Calculated properties

An ultrathin sheet of AsScS3 was studied in PBE+D3(BJ), where its valence band maximum below the vacuum level equals 6.3 eV. Within HSE06, an ultrathin sheet of WTe2 is found to have a valence band maximum below the vacuum level of 5.0 eV. Within HSE06@PBE, an ultrathin sheet of GaTe is found to have a valence band maximum below the vacuum level of 5.7 eV. Within r2SCAN, an ultrathin sheet of As4S3Te3 is found to have a valence band maximum below the vacuum level of 4.9 eV.